Formula  Space group  Method  Result
YNiSi2  R-3m  r2SCAN  Ni–Si nearest-neighbor distance 2.32 Å; Y–Si nearest-neighbor distance 2.92 Å
cesium palladium telluride (Cs2Pd3Te4)  Fmmm  r2SCAN+rVV10  Pd–Te nearest-neighbor distance 2.63 Å; Cs–Te nearest-neighbor distance 3.95 Å
lanthanum ruthenium germanide (LaRuGe)  P4/nmm  r2SCAN  Ru–Ge nearest-neighbor distance 2.52 Å; La–Ru nearest-neighbor distance 3.07 Å
NiCu14Si  Amm2  r2SCAN  distance between nearest copper atoms 2.49 Å; Ni–Si nearest-neighbor distance 2.50 Å
intermetallic Sr2Pd4Ga3Sn  P-4m2  r2SCAN  Pd–Ga nearest-neighbor distance 2.53 Å; Pd–Sn nearest-neighbor distance 2.66 Å; Sr–Pd nearest-neighbor distance 3.34 Å
intermetallic Ti5Al  Cmmm  r2SCAN  distance between nearest titanium atoms 2.87 Å; Ti–Al nearest-neighbor distance 2.88 Å
intermetallic Ti6Pd5Au  Immm  r2SCAN  Ti–Pd nearest-neighbor distance 2.77 Å; Ti–Au nearest-neighbor distance 2.82 Å
intermetallic Sr5MgGa2  I4/mcm  r2SCAN  distance between nearest gallium atoms 2.52 Å; Sr–Ga nearest-neighbor distance 3.37 Å; Sr–Mg nearest-neighbor distance 3.69 Å
Ca3AsP  P21/c  r2SCAN+rVV10  Ca–P nearest-neighbor distance 2.77 Å; Ca–As nearest-neighbor distance 2.99 Å
zirconium niobium ruthenium boride (Zr2NbRu5B2)  P4/mbm  r2SCAN  Ru–B nearest-neighbor distance 2.22 Å; Nb–Ru nearest-neighbor distance 2.66 Å; Zr–B nearest-neighbor distance 2.72 Å
Ba2BiI  R-3m  r2SCAN+rVV10  Ba–Bi nearest-neighbor distance 3.46 Å; Ba–I nearest-neighbor distance 3.72 Å
ordered Hf0.5Ti0.5C  P4/mmm  r2SCAN  Hf–C nearest-neighbor distance 2.24 Å; Ti–C nearest-neighbor distance 2.24 Å
intermetallic Ti3CrRh2  P4/mmm  r2SCAN  Ti–Cr nearest-neighbor distance 2.61 Å; Ti–Rh nearest-neighbor distance 2.64 Å
arsenopyrite-type RuSbS  -  r2SCAN  Ru–S nearest-neighbor distance 2.32 Å; Sb–S nearest-neighbor distance 2.59 Å
intermetallic ThNi2Zn  R-3m  r2SCAN  Ni–Zn nearest-neighbor distance 2.47 Å; Th–Ni nearest-neighbor distance 2.79 Å
barium calcium fluoride (BaCa2F8)  C2/m  r2SCAN  distance between nearest fluorine atoms 1.48 Å; Ca–F nearest-neighbor distance 2.18 Å; Ba–F nearest-neighbor distance 2.69 Å
HgGe2Br4  Cm  r2SCAN+rVV10  Ge–Br nearest-neighbor distance 2.44 Å; Hg–Ge nearest-neighbor distance 2.77 Å
ordered Sr0.75Ca0.25  Pmmm  r2SCAN  distance between nearest strontium atoms 4.11 Å; Sr–Ca nearest-neighbor distance 4.16 Å
Zr2TaSe6  C2/m  r2SCAN+rVV10  Ta–Se nearest-neighbor distance 2.59 Å; Zr–Se nearest-neighbor distance 2.67 Å
yttrium cobalt rhodium boride (YCo2RhB2)  Cmmm  r2SCAN  Co–B nearest-neighbor distance 2.07 Å; Rh–B nearest-neighbor distance 2.21 Å; Y–B nearest-neighbor distance 2.91 Å
intermetallic MgTa2Pd9  P4/mmm  r2SCAN  Ta–Pd nearest-neighbor distance 2.67 Å; distance between nearest palladium atoms 2.74 Å; Mg–Pd nearest-neighbor distance 2.78 Å
intermetallic Mg6PdIn3  P21/m  r2SCAN  Mg–Pd nearest-neighbor distance 2.72 Å; distance between nearest magnesium atoms 2.94 Å; Mg–In nearest-neighbor distance 3.01 Å
intermetallic Mg14ZnIn  P4/mmm  r2SCAN  Mg–Zn nearest-neighbor distance 3.06 Å; distance between nearest magnesium atoms 3.09 Å; Mg–In nearest-neighbor distance 3.11 Å
Cs4Rb3KBr8  R-3m  r2SCAN+rVV10  K–Br nearest-neighbor distance 3.37 Å; Rb–Br nearest-neighbor distance 3.42 Å; Cs–Br nearest-neighbor distance 3.58 Å